Simulation summary

We ran LDA on trigonal AlSi2Y [P-3m1, trigonal] (remark: doubtful) and found that its electronic DOS in a window of about ±0.2 eV centered on the Fermi energy is 0.294 states/eV per atom.
When orthorhombic FeRuY2Zn [Imm2, orthorhombic] is calculated with PBEsol+SOC, the electronic DOS in a window of about ±0.2 eV centered on the Fermi energy is 0.809 states/eV per atom, the max. atomic spin moment ms is 1.941 Bohr magnetons and the largest magnitude of the atomic orbital moment μL is 0.063 Bohr magnetons.